According to perturbation theory (r2SCAN), LiZr2RhIrCuSn2 (R3m) has an electronic permittivity, as AMSET was given it of 21.7.
According to perturbation theory (r2SCAN), Cu3Au3Ta2Te8 (R3m) (temperature: 600, bands: hse06, carriers: holes, doping: 19) has an electronic permittivity, as AMSET was given it of 8.9.
At the perturbation theory (r2SCAN+U) level, Cu2MoO4 (P2/c) (temperature: 900, bands: hse06, carriers: holes, doping: 19) shows an electronic permittivity, as AMSET was given it of 7.6.
According to perturbation theory (r2SCAN), HgAs2 (Pna21) (temperature: 900, bands: hse06, carriers: electrons, doping: 19) has an electronic permittivity, as AMSET was given it of 15.0.
According to perturbation theory (r2SCAN), La3BiO7 (Cmcm) has an electronic permittivity, as AMSET was given it of 4.6.